Task: estimate the HSE06 result for neutral Sb(Ni) in strontium nickel antimonide Sr3Ni4Sb4 in I-42m (33-atom supercell, referenced to the pure elements) (remark: doubtful: it includes the strain energy of another functional's geometry).
Answer: formation energy 1.27 eV

Task: estimate the r2SCAN+rVV10 result for neutral V(S) (site 7 of 7) in magnesium zinc sulfide Mg3Zn4S7 in Cm (42-atom supercell, referenced to the pure elements).
Answer: formation energy 4.37 eV

Q: What does r2SCAN+D4 give for neutral V(Zn) (site 1 of 3) in magnesium cadmium zinc sulfide Mg2CdZn3S6 in Cm (48-atom supercell, referenced to the pure elements) (remark: doubtful: it includes the strain energy of another functional's geometry)?
A: The formation energy is 5.01 eV.

Q: What does PET-OMat-S (machine-learned potential) give for a neutral S-on-Se antisite (site 2 of 3) in Ta2Mo2S5Se3 in P3m1 (48-atom cell, from the pure elements) (remark: doubtful: it includes the strain energy of another functional's geometry)?
A: The formation energy is -0.26 eV.

Q: What does OFR2 give for neutral V(Rh) in Rh2SrSiGe in I4mm (25-atom supercell, referenced to the pure elements) (remark: doubtful: it includes the strain energy of another functional's geometry)?
A: The formation energy is 2.29 eV.

Task: estimate the SevenNet-0 (machine-learned potential) result for neutral V(Bi) in magnesium bismuth telluride MgBi2Te4 in R-3m (28-atom supercell, referenced to the pure elements) (remark: doubtful: it includes the strain energy of another functional's geometry).
Answer: formation energy 1.26 eV

Q: What does r2SCAN+rVV10 give for neutral V(S) (site 2 of 4) in hafnium niobium sulfide Hf3NbS8 in P-3m1 (36-atom supercell, referenced to the pure elements) (remark: doubtful: it includes the strain energy of another functional's geometry)?
A: The formation energy is 2.05 eV.

Task: estimate the r²SCAN result for neutral V(Au) in gold aluminum sulfide AuAlS2 in P4_2/m (32-atom supercell, referenced to the pure elements).
Answer: formation energy 1.41 eV

Q: What does LDA give for neutral V(Cu) (6-fold site) in intermetallic LaCu5 in F-43m (24-site supercell, μ_La at the La-rich limit) (remark: doubtful: it includes the strain energy of another functional's geometry)?
A: The formation energy is 0.70 eV.

Q: What does PET-MAD-S 1.6 (machine-learned potential) give for neutral Ag(Au) (site 3 of 3) in lanthanum gold silver germanide La2Au4AgGe3 in P-4m2 (30-atom supercell, referenced to the pure elements)?
A: The formation energy is 0.65 eV.

Q: What does r²SCAN give for neutral V(Al) (next to 6 Al and 6 W) in titanium tungsten aluminum carbide TiWAlC in P-6m2 (32-atom supercell, referenced to the pure elements)?
A: The formation energy is 2.15 eV.

Task: estimate the rMS-RPBEl result for neutral V(Hf) in intermetallic HfPtNi4 in F-43m (24-atom supercell, referenced to the pure elements) (remark: doubtful: it includes the strain energy of another functional's geometry).
Answer: formation energy 6.36 eV